First-principles data

Compound	Symmetry	Case	Theory	Remark	Result
V2CrS4Se2	P3m1	(0001) in-plane biaxial strain of +1.5%	HSE06 hybrid DFT	doubtful: the run may have ended in a false, metastable or unconverged electronic or spin state	highest spin magnetic moment among all atomic sites 1.128 μB
TaPtSe2Te2	P-3m1	-	HSE06 hybrid DFT	-	electronic density of states near the Fermi level (within about 0.2 eV) 0.323 states/eV per atom
LaTeSe2O	P4/nmm	(001) in-plane biaxial strain of +1.5%	HSE06 hybrid DFT	-	electronic density of states near the Fermi level (within about 0.2 eV) 0.135 states/eV per atom
zinc blende Si0.5Sn0.5	-	(111) in-plane biaxial strain of -0.75%	HSE06 hybrid DFT	-	cell volume per atom 26.7 Å³ per atom
CaBePH	P3m1	-	PBEsol+D3(BJ)	-	directional harmonic mean hole mass ⟨1/mh*⟩⁻¹ 0.325 m_0
Sc3Ir2Ag3	P-62m	-	DFT-LDA	-	cell volume per atom 17.2 Å³ per atom
Ni3O	P6322	-	DFT-LDA	doubtful	formation energy from the elements -0.21 eV per atom
MnRuFeAl	F-43m	-	MACE-MPA-0 (machine-learned potential)	not the ground state	bulk modulus B 181 GPa
Ti5Nb4Al	P4/mmm	-	DFT (PBEsol)	without LO-TO splitting	ω_max(Γ) 299 cm-1
Li8TeSe3O16	P2	-	r2SCAN meta-GGA	-	median energy of optical transitions 10.03 eV
CaMgO2	Pmmn	-	revTPSS	-	effective mass of electrons 0.36 m_0
Fe5Si	P-62m	(0001) in-plane biaxial strain of +1%	OFR2	-	electronic density of states near the Fermi level (within about 0.2 eV) 1.167 states/eV per atom; DOS spin polarization near EF 28.83 %; highest spin magnetic moment among all atomic sites 1.247 μB; strain-induced change in total energy 3.556 meV/atom; mean biaxial stress (tension positive) 5.346 GPa
NiAgIn2	P21/m	-	HSE06 hybrid DFT	-	electronic density of states near the Fermi level (within about 0.2 eV) 0.324 states/eV per atom
C6H6In2F2O4	P-1	at 1 GPa	r²SCAN+D3(BJ)	-	calculated band-gap energy 3.52 eV
Ir4BSi	C2/m	-	DFT (PBEsol)	-	lowest optical phonon frequency at Γ (imaginary shown as negative) -306.7 cm-1
Fe7V6	R-3m	-	r2SCAN meta-GGA	doubtful	electronic density of states near the Fermi level (within about 0.4 eV) 0.957 states/eV per atom; DOS spin polarization near EF 9.98 %; highest spin magnetic moment among all atomic sites 2.142 μB
HfCoGa5	P4/mmm	-	PBEsol+DMFT	-	largest persistent d-electron local moment in the paramagnet 0.084 μB; max. instantaneous d moment 1.336 μB; mass enhancement factor 1.094
LaCo2Ga	P63/mmc	on the lattice of LaPd2Ga	r2SCAN meta-GGA	doubtful	electronic density of states near the Fermi level (within about 0.2 eV) 0.985 states/eV per atom
Ru2NiPtSi2	P4/mmm	-	HSE06 hybrid DFT	-	calculated band-gap energy 0.00 eV
Cs2GeCl3Br	I4mm	at the lattice parameters of Cs2SnCl3Br	HSE06 hybrid DFT	-	calculated band-gap energy 2.69 eV
NbOBrI2	C2/m	+1% biaxial strain in the (010) plane	rev-vdW-DF2	-	effective mass of electrons 2.20 m_0
tetragonal rutile VO2	-	+1.2% strain applied along the [110] axis	SevenNet-l3i5 (machine-learned potential)	-	strain-induced change in total energy 1.516 meV/atom; applied uniaxial stress (σ > 0 for tension) 3.848 GPa
NbCo3Te4	P-43m	-	SG4	without LO-TO splitting	ω_max(Γ) 267 cm-1
XeF2	I4/mmm	+1.5% uniaxial strain along [001]	r²SCAN+D3(BJ)	-	cell volume per atom 21.0 Å³ per atom